First-principles data

Crystal; Space group; System; Method; E_strain [meV atom⁻¹]; ⟨σ∥⟩ (tension positive) [GPa]
AuCaF5; P-1, No. 2; -0.5% (001) biaxial strain; r2SCAN; 0.170; -0.321